First-principles data

Task: estimate the PBEsol on rescaled r2SCAN geometries result for Cl_i in NiAl (space group Pm-3m) (most favorable position, Cl surrounded by 2 Ni and 2 Al atoms, with respect to Cl in gaseous Cl2) (remark: not checked against measurements; the small cell strains the interstitial, raising its energy).
Answer: solution energy (without zero-point energy) 5.16 eV and solution energy (with zero-point energy from r2SCAN) 5.21 eV

Q: What does ωB97X-D3(BJ) give for the reactant complex of the gas-phase insertion In(CH3)3 + SiH2 → In(SiH2CH3)(CH3)2 (singlet)?
A: The In-C distance (bond that the reaction breaks) is 2.19 Å, the In-C Mayer bond order (bond that the reaction breaks) is 0.87, the In-Si distance (bond that the reaction forms) is 4.60 Å, the In-Si Mayer bond order (bond that the reaction forms) is 0.05, the Si-C distance (bond that the reaction forms) is 2.50 Å and the Si-C Mayer bond order (bond that the reaction forms) is 0.32.

Task: estimate the transition-state theory on rev-vdW-DF2//r2SCAN+rVV10 result for the reaction Hf(MeCp)2Me(OMe) → C14H19HfO* + H* (by C-H scission; Hf(MeCp)2Me(OMe) = methoxo(methyl)bis(methylcyclopentadienyl)hafnium) at a full inhibitor layer of butylphosphonic acid (bound by BuPO3H2 → PC4H10O3* + ½ H2; 5.4 per nm²) on clean W(110) (1.48 nm² surface unit cell, gas-phase pressure of 10 Pa) (remark: not checked against measurements; from a constrained structure, not a true saddle; the final products' energy is unknown; the inhibitors move aside, over an unknown barrier; with estimated vibrations).
Answer: log10 of the net rate per site in s⁻¹, ignoring competing reactions (150 °C) -96.2, log10 of the net rate per site in s⁻¹, ignoring competing reactions (250 °C) -78.6 and log10 of the net rate per site in s⁻¹, ignoring competing reactions (350 °C) -66.7

Q: What does r2SCAN with HSE06 band edges give for interstitial Ni in ScAl7N8 (space group Cm) (an ordered alloy) (remark: a lower state may be missing; such peaks were too low in GaN)?
A: The emission peak if radiative (hole capture at charge 0) is 2.25 eV.

Q: What does B2GP-PLYP-D3(BJ)//ωB97X-D3(BJ) give for the gas-phase ion-pair formation e⁻ + Mo(iPr)F5 → Mo(iPr)F4⁺ (as loosely held pieces) + F⁻ + e⁻ (remark: not checked against measurements; a ground state's spin is unsure; DFT may falsely share the charge between the ion's pieces)?
A: The thermochemical threshold energy at 0 K is 8.71 eV.

Q: What does PBEsol + Boltzmann transport with a constant relaxation time give for LaRhGe2 (space group Cmcm) (r2SCAN structure, axes c < a < b) (remark: the same calculation in r2SCAN missed its lab check on Hall coefficients for a constant mean free path; a component's sign depends on the scattering that is assumed; so anisotropic that a polycrystal's value can lie far from the mean)?
A: The ordinary weak-field Hall coefficient at 295 K (negative if electron-like) (field along a) is 4.14 ×10⁻¹⁰ m³/C, the ordinary weak-field Hall coefficient at 295 K (negative if electron-like) (field along b) is -0.018 ×10⁻¹⁰ m³/C, the ordinary weak-field Hall coefficient at 295 K (negative if electron-like) (field along c) is 1.95 ×10⁻¹⁰ m³/C and the ordinary weak-field Hall coefficient at 295 K (negative if electron-like) (averaged over directions) is 2.02 ×10⁻¹⁰ m³/C.

Task: estimate the transition-state theory on HSE06-D3(BJ)//r2SCAN+rVV10 result for the reaction O-H* + HfCp2Me2 → O-Hf(C5H5)Me2* + CpH (HfCp2Me2 = bis(cyclopentadienyl)dimethylhafnium) on amorphous SiO2 surface with an OH density of 4.1 nm⁻² (1.45 nm² surface unit cell, gas-phase pressure of 10 Pa) (remark: r2SCAN+rVV10 missed its lab check on sticking probabilities; one patch of a glass that a learned potential made; the saddle may be that of another motion; the slab has a lower form; with estimated vibrations).
Answer: log10 of the net rate per site in s⁻¹, ignoring competing reactions (150 °C) -6.9, log10 of the net rate per site in s⁻¹, ignoring competing reactions (250 °C) -5.3, log10 of the net rate per site in s⁻¹, ignoring competing reactions (350 °C) -4.7 and log10 of the net rate per site in s⁻¹, ignoring competing reactions (450 °C) -4.3

Task: estimate the HSE06 (relaxed in HSE06) result for one added water molecule (whole or as two hydroxyls) in amorphous Ga-Zn oxide (Ga:Zn = 1:5) (at a site beside a void where it rests at charge 0 as two hydroxyls, with O bonded to Ga at 1.90 Å, Zn at 2.01 Å, Zn at 2.10 Å, and O bonded to Zn at 1.95 Å, Zn at 2.06 Å) (remark: a learned potential made the glass; not checked against measurements, and a related check on crystals missed; one site in one model; includes a lasting rearrangement of the glass).
Answer: energy as two hydroxyls less that as the whole molecule -0.53 eV

Task: estimate the HSE06 on r2SCAN geometries result for an O atom (neighbours Ga at 1.83 Å (which has 4 O), In at 2.10 Å (3 O), In at 2.23 Å (6 O); 4.22 Å from the defect) at an O vacancy holding one H (charge 0; as H on metal; the missing O was bonded to 2 In and 1 Zn; nearest metals Zn at 1.9 Å, In at 2.2 Å, In at 2.2 Å, In at 3.2 Å and Zn at 3.2 Å) in amorphous InGaZnO4 of low density (5.53 g/cm³) (remark: a learned potential made the glass; it may ionize in a larger cell; this form is never the stable one in HSE06).
Answer: net s spin on the atom (in its PAW sphere) 0.009 electrons and net p spin on the atom (in its PAW sphere) 0.057 electrons

Q: What does HSE06 hybrid DFT give for P_O in m-HfO2 (charge 0, spin 1/2, on the O site with 3 Hf at a mean 2.08 Å, about C1 symmetry, nucleus: O with 3 Hf at 2.06 to 2.17 Å, 2.59 Å from the atom with the most spin) (remark: this charge is never the stable one)?
A: The principal ¹⁷O hyperfine value (smallest in size) is -7.75 MHz, the principal ¹⁷O hyperfine value (middle in size) is -7.89 MHz, the principal ¹⁷O hyperfine value (largest in size) is -25.2 MHz and the core-polarization part of the isotropic ¹⁷O hyperfine coupling is 4.57 MHz.

Task: estimate the r2SCAN+rVV10//rev-vdW-DF2 result for the surface reaction cyclo[C(CHC)CHCHCHCHCH](ads) → cyclo[C(CC)CHCHCHCHCH](ads) + H(ads) on Ru(10-15) (remark: the same calculation in rev-vdW-DF2 missed its lab check).
Answer: activation barrier from the adsorbed reactant 0.74 eV

Q: What does r2SCAN meta-GGA give for S_N in β-Si3N4 (N site with 3 Si ligands, mean bond length 1.74 Å, net spin moment 0 μB when the charge is -1 and 1 μB when it is -2, metastable geometry at charge -1) (remark: it has rearranged away from the named sites; one charge is never the lowest (negative U); from an extrapolated curve; such barriers missed their lab check, and real ones can be far lower)?
A: The classical capture barrier from the configuration-coordinate curves (electron capture at charge -1) is 0.00 eV.

Q: What does ωB97M-V//ωB97X-D3(BJ) give for gaseous Sn(CH2Ph)Cl3 (name: (benzyl)trichlorotin)?
A: The C 2p share of the orbital emptied by vertical ionization is 88 %, the Cl 3p share of the orbital emptied by vertical ionization is 5 % and the root-mean-square radius of the orbital emptied by vertical ionization is 2.3 Å.

Task: estimate the CCSD(T)//ωB97X-D3(BJ) result for the gas-phase dissociative electron attachment e⁻ + InH2(tBu) → InH2 + tBu⁻ (remark: not checked against measurements).
Answer: thermochemical threshold energy at 0 K 2.31 eV

Q: What does ωB97M-V//ωB97X-D3(BJ) give for gaseous CH3CNCH(CH3)2 (remark: not checked against measurements)?
A: The adiabatic electron affinity is 0.70 eV.

Q: What does PBEsol on r2SCAN geometries give for In substituting for Ir at the (111) coherent twin boundary in Ir (space group Fm-3m) (remark: not checked against measurements)?
A: The segregation energy (on the site nearest the fault plane, negative if bound) is -0.138 eV.

Q: What does rev-vdW-DF2 give for the band of the bend of GeH bonded to Ge and two Si (2 modes per cell) at the reacting site after the step AsH3(g) → AsH2* + H* (at the two atoms of one dimer (bare Ge and bare Ge)) on otherwise H-passivated Si(001)-(2×1) surface (cell covering 2.4 square nanometres) (remark: not checked against measurements; the product may have lower forms)?
A: The infrared intensity (per cell, field normal to the surface) is 0.2 km/mol.

Task: estimate the RPBE ΔSCF on r2SCAN+rVV10 geometries result for an O atom (bonded to H and C, and to 2 Mo of the surface) of intact adsorbed iPrOH on clean Mo(110) (at a coverage of 0.89/nm²).
Answer: core-level O 1s binding energy (from the Fermi level, calibrated to one measured line) 533.68 eV

Task: estimate the CCSD(T)//ωB97X-D3(BJ) result for gaseous InMe2Et (name: ethyldimethylindium) (remark: not checked against measurements).
Answer: vertical ionization energy 8.69 eV, adiabatic ionization energy 7.66 eV, adiabatic electron affinity 0.31 eV and anion vertical detachment energy 1.01 eV

Task: estimate the harmonic transition-state theory on rev-vdW-DF2 result for the step c-[CH2CH2CHCHCH](ad) → CpH(ad) + H(ad) on the (0001) facet of Co (remark: this method missed its lab check on barriers).
Answer: log10 of the forward rate constant in s⁻¹ (200 °C) 11.3, log10 of the forward rate constant in s⁻¹ (300 °C) 11.6, log10 of the forward rate constant in s⁻¹ (400 °C) 11.8 and log10 of the backward rate constant in s⁻¹ (300 °C, per site at unit coverages) 7.4

Task: estimate the HSE06 + Boltzmann transport with a constant relaxation time result for Zr5CSb3 (space group P63/mcm) (at the r2SCAN equilibrium geometry) (remark: the same calculation in r2SCAN missed its lab check on Hall coefficients for a constant mean free path).
Answer: ordinary weak-field Hall coefficient at 295 K (negative if electron-like) (field along a) -3.77 ×10⁻¹⁰ m³/C, ordinary weak-field Hall coefficient at 295 K (negative if electron-like) (field along c) -26.5 ×10⁻¹⁰ m³/C and ordinary weak-field Hall coefficient at 295 K (negative if electron-like) (averaged over directions) -11.4 ×10⁻¹⁰ m³/C

Q: What does r2SCAN+rVV10//rev-vdW-DF2 give for scission of CH3I* into CH3* and I* on the (011) face of IrSi terminated by Si (axes b < a < c) (remark: the same calculation in rev-vdW-DF2 missed its lab check)?
A: The activation barrier from the adsorbed reactant is 0.46 eV and the energy of the transition state relative to the gas-phase reactant is -0.25 eV.

Task: estimate the scalar-relativistic r2SCAN result for a pair of neutral Rh and Hf atoms in vacuum (lowest-energy electronic solution found, vs. two non-interacting atoms) (remark: not checked against measurements).
Answer: interaction energy (0.35 Å apart) 10750.0 eV, interaction energy (0.4 Å apart) 7343.0 eV, interaction energy (0.45 Å apart) 5108.0 eV, interaction energy (0.5 Å apart) 3581.7 eV, interaction energy (0.6 Å apart) 1893.5 eV and interaction energy (0.7 Å apart) 1071.9 eV

Task: estimate the HSE06 on r2SCAN geometries result for a recoil event initiated on the magnesium sublattice of MgO (space group Fm-3m) (184-atom simulation box at 0 K, one trajectory at recoil energy 97.2 eV, 6 bonded O neighbours, knock-on along [-0.1 0.11 -1] at 8° to the direction towards one of them, O atom 2.1 Å forward along the recoil axis and 0.3 Å off it) (remark: not checked against measurements).
Answer: energy stored in the relaxed damage 9.67 eV

Q: What does r2SCAN meta-GGA give for one Cu interstitial in carbon-doped oxide (SiCOH) with a methyl-to-Si ratio of 1/3 (charge state +1, averaged over cells) (remark: not checked against measurements; the glass is a bond-switching model)?
A: The barrier to migrate 10 Å from its lowest site is 0.75 eV.

Task: estimate the RPBE on r2SCAN+rVV10 geometries result for a shorted capacitor of polar (Pca21) Hf0.5Zr0.5O2 (001) between Mo(110) electrodes (8 cation planes thick, ordered alloy, bcc Mo strained to fit the film, abrupt single-domain model, polarization counted from cubic fluorite, with W in place of all the outermost cations and 1 O added for each outermost cation at its top interface, at the top electrode) (remark: the same calculation in r2SCAN+rVV10 missed its lab check; includes any change in the interface's bonding).
Answer: change in the electron barrier on polarization switching (pointing away from the electrode minus toward it) 0.77 eV

Task: estimate the r2SCAN meta-GGA result for a Ga atom (bonded to 5 O at 1.91 to 2.09 Å) in amorphous Ga2O3 (pristine, quenched model 1) (remark: such values missed their lab check; a learned potential made the glass).
Answer: quadrupole coupling C_Q of ⁷¹Ga -19.0 MHz and field-gradient asymmetry η 0.27

Task: estimate the HSE06 hybrid DFT result for O-vacancy defect near the interface of an amorphous HfO2 film on amorphous InGaZnO4 (0.7 Å deep in the a-InGaZnO4 layer measured from interface 1, bonded to 1 Hf, 1 In and 1 Zn) (remark: one site in one model; a metastable level; the glass itself may hold the carrier; a nearby site is lower; a lower state of another sort isn't counted; this method missed its lab check; includes rebonding).
Answer: vertical level above valence band of amorphous InGaZnO4 (charge +1 to 0) 3.39 eV, relaxation energy after the vertical transition (charge +1 to 0) 1.23 eV, vertical level above valence band of amorphous InGaZnO4 (charge 0 to +1) 1.54 eV, relaxation energy after the vertical transition (charge 0 to +1) 0.62 eV and mass-weighted displacement ΔQ between the charge states (+1/0) 15.6 amu^½ Å

Task: estimate the r2SCAN+rVV10 result for the reaction Si2Cl6 → Si(SiCl3)Cl2* + Cl* at a full inhibitor layer of butanethiol (bound by BuSH → C4H9S* + ½ H2; 6.1 per nm²) on clean Cu(111) (cell footprint 1.48 nm²) (remark: not checked against measurements; a surface atom is drawn up, over an unknown barrier; from a constrained structure, not a true saddle; its electronic state is in doubt).
Answer: transition-state energy (relative to the separated reactants) 2.22 eV, activation barrier (from the adsorbed state) 2.54 eV and shift of the transition-state energy by the inhibitor (inhibited less uninhibited surface, each at its best site) 2.23 eV

Task: estimate the PBE0-D3(BJ)//ωB97X-D3(BJ) result for the gas-phase dissociative electron attachment e⁻ + Ta(OEt)3 → Ta(OEt)2 + OEt⁻ (remark: not checked against measurements; a ground state's spin is unsure).
Answer: thermochemical threshold energy at 0 K 3.26 eV

Task: estimate the GGA-PBEsol result for vacancy-assisted diffusion of substitutional Ge on Ni sites in MnP-type NiSi (space group Pnma) (path: the lowest for long-range travel along one line) (remark: a rival form or path lies close; not checked against measurements).
Answer: lowest principal value of the saddle's elastic dipole less the ground state's orientation average (positive if it expands the crystal) 2.1 eV, middle principal value of the saddle's elastic dipole less the ground state's orientation average (positive if it expands the crystal) 9.0 eV and highest principal value of the saddle's elastic dipole less the ground state's orientation average (positive if it expands the crystal) 13.7 eV

Task: estimate the HSE06-D3//r2SCAN+rVV10 result for SiCl4 adsorbed on hydroxylated bixbyite Y2O3(111) with 3.1 × 10¹⁴ bridging OH per cm² (coverage 0.52 per nm², reacted: split into SiCl3 (on O and Y) and Cl (on Y), 1 Si-Cl bond opened) (remark: not checked against measurements; other products may be lower).
Answer: reactive adsorption energy from the gas (negative if exothermic) -4.49 eV